GGA-PBEsol gives BiSnCu [P6₃mc, #186] a density of states within about 0.2 eV of the Fermi level of 0.410 states/eV per atom. WC predicts that In₂AsN [P4/mmm, #123] (8 GPa) has a density of states within about 0.2 eV of the Fermi level of 0.402 states/eV per atom and a mean Fermi velocity of 5.650 10⁵ m/s. GGA-PBEsol predicts that Cu₂PbSrAs₂ [P-3m1, #164] (fixed SrBaCu₂As₂ cell) has a density of states within about 0.2 eV of the Fermi level of 0.243 states/eV per atom. r²SCAN+rVV10 predicts that MnP-type NiSi [Pnma, #62] (under uniaxial strain of -1% in the [001] direction) has a density of states within about 0.2 eV of the Fermi level of 0.241 states/eV per atom, an energy relative to the unstrained cell of 0.492 meV/atom and a uniaxial stress, positive in tension of -1.557 GPa. vdW-DF predicts that AlRuMn [P4/nmm, #129] has a density of states within about 0.2 eV of the Fermi level of 1.071 states/eV per atom. AM05 predicts that ordered Ga₀.₆Al₀.₄P₀.₆Sb₀.₄ [R3m, #160] has a density of states within about 0.2 eV of the Fermi level of 0.029 states/eV per atom. HSE06 hybrid DFT gives ordered In₀.₅Ga₀.₅Te [P4/mmm, #123] (1.5 GPa) (remark: doubtful) a density of states within about 0.2 eV of the Fermi level of 0.372 states/eV per atom and a mean Fermi velocity of 8.379 10⁵ m/s. HSE06 hybrid DFT predicts that GaZnBa [P-6m2, #187] has a density of states within about 0.2 eV of the Fermi level of 0.747 states/eV per atom, a mean Fermi velocity of 4.328 10⁵ m/s, a shear modulus (Hill average) of 11.64 GPa, a Young's modulus (Hill average) of 31.16 GPa, an elastic constant C11 of 48.06 GPa and an elastic constant C12 of 31.85 GPa. rVV10 gives Cu₂Se [C2/m, #12] a density of states within about 0.2 eV of the Fermi level of 0.202 states/eV per atom. HSE06 hybrid DFT predicts that Zn₃LaAg₂ [P6/mmm, #191] has a density of states within about 0.2 eV of the Fermi level of 0.432 states/eV per atom. HSE06 hybrid DFT gives ZnNi₂CaSr [Imm2, #44] (fixed SrCaPd₂Zn cell) a density of states within about 0.2 eV of the Fermi level of 0.418 states/eV per atom. r²SCAN+rVV10 gives WNb [Fd-3m] (on the lattice of TaNb) a density of states within about 0.2 eV of the Fermi level of 0.789 states/eV per atom and a mean Fermi velocity of 6.139 10⁵ m/s. r2SCAN meta-GGA predicts that CoGaS [Pmn21] has a density of states within about 0.2 eV of the Fermi level of 0.333 states/eV per atom. GGA-PBEsol gives PbRhMnTi [F-43m, #216] a density of states within about 0.2 eV of the Fermi level of 0.419 states/eV per atom, a mean Fermi velocity of 1.531 10⁵ m/s, a shear modulus (Hill average) of 75.57 GPa, a Young's modulus (Hill average) of 200.0 GPa, an elastic constant C11 of 277.6 GPa and an elastic constant C12 of 144.5 GPa. HISS predicts that Ge3C [R-3m] (+2.4% biaxial strain in the (0001) plane) has a density of states within about 0.2 eV of the Fermi level of 0.050 states/eV per atom, an energy relative to the unstrained cell of 14.70 meV/atom and a mean in-plane stress, positive in tension of 5.572 GPa. GGA-PBEsol gives Zr2P2O [C2/m] a density of states within about 0.2 eV of the Fermi level of 0.177 states/eV per atom. HSE06 hybrid DFT gives AgIrZn2 [I-4m2] (on the lattice of MgIrZn2) a density of states within about 0.2 eV of the Fermi level of 0.319 states/eV per atom and a mean Fermi velocity of 8.209 10⁵ m/s. HSE12 predicts that In₂Pt₂Ba [I4/mmm, #139] has a density of states within about 0.2 eV of the Fermi level of 0.458 states/eV per atom. r2SCAN meta-GGA predicts that In₂CuCo [Imm2, #44] has a density of states within about 0.2 eV of the Fermi level of 0.397 states/eV per atom, a mean Fermi velocity of 5.187 10⁵ m/s, a spin polarisation near the Fermi level of -24.90 % and a largest spin moment on one atom of 1.402 μB. vdW-DF3-opt2 gives GaBaN [P4/nmm, #129] a density of states within about 0.2 eV of the Fermi level of 0.268 states/eV per atom. r2SCAN meta-GGA predicts that AlCuNiZr [F-43m, #216] has a density of states within about 0.2 eV of the Fermi level of 0.419 states/eV per atom and a mean Fermi velocity of 3.889 10⁵ m/s. GGA-PBEsol gives AlV₃Zr₂ [R-3m, #166] a density of states within about 0.2 eV of the Fermi level of 1.680 states/eV per atom, a shear modulus (Hill average) of 42.30 GPa, a Young's modulus (Hill average) of 115.3 GPa, an elastic constant C11 of 188.9 GPa, an elastic constant C12 of 130.2 GPa and an elastic constant C13 of 98.89 GPa. PBEsol+SOC gives Fe3Al [Fm-3m] a density of states within about 0.2 eV of the Fermi level of 0.948 states/eV per atom, a largest spin moment on one atom of 2.396 μB and a largest orbital moment on one atom, in size of 0.073 μB. In the lab, it shows an ordered moment of 2.2 μB (for Fe, Fe site with eight Fe neighbours). r²SCAN+SOC gives TiW2NbC4 [Pmm2] a density of states within about 0.2 eV of the Fermi level of 0.371 states/eV per atom. GGA-PBEsol gives Si₃CGe₂ [I-4m2, #119] (under uniaxial strain of -1.2% in the [110] direction) a density of states within about 0.2 eV of the Fermi level of 0.095 states/eV per atom, an energy relative to the unstrained cell of 0.986 meV/atom and a uniaxial stress, positive in tension of -1.499 GPa. DFT-LDA gives Cu₂PtHf [P4/mmm, #123] a density of states within about 0.2 eV of the Fermi level of 0.907 states/eV per atom and a mean Fermi velocity of 3.207 10⁵ m/s. rSCAN predicts that NbNiGe [P4/nmm] (on the lattice of ZrNiGe) has a density of states within about 0.2 eV of the Fermi level of 0.789 states/eV per atom. DFT-LDA gives SnHgCu₂Se₃Te [Cm, #8] (biaxially strained by -1% in the (010) plane) a density of states within about 0.2 eV of the Fermi level of 0.083 states/eV per atom, an energy relative to the unstrained cell of 1.333 meV/atom and a mean in-plane stress, positive in tension of -0.869 GPa. DFT-LDA predicts that Zr2NbRuN4 [Pmm2] has a density of states within about 0.2 eV of the Fermi level of 0.616 states/eV per atom. rev-vdW-DF2 predicts that NiPdGe [P4/nmm, #129] (biaxially strained by +0.75% in the (110) plane) has a density of states within about 0.2 eV of the Fermi level of 0.177 states/eV per atom. PBEsol+SOC gives Ga₄LaCa [Imm2, #44] a density of states within about 0.2 eV of the Fermi level of 0.509 states/eV per atom. optB88-vdW predicts that Pd₆NbSb [P4/mmm, #123] has a density of states within about 0.2 eV of the Fermi level of 0.662 states/eV per atom.